| Formula | Symmetry | Case | Functional | Remark | Migration barrier for O by vacancies along the easiest path, by HSE06 [eV] |
|---|---|---|---|---|---|
| Ba₂MgMoO₆ | No. 225 | ion: O, by: vacancy, directions: 1 | a search for hops corrected in HSE06 (with a learned potential, which alone relaxed some or all structures) | - | 1.30 |
| Zn2Mo3O8 | P63mc | - | a search for hops corrected in HSE06 (with a learned potential, which alone relaxed some or all structures) | here with no correction for the supercell's size | 1.73 |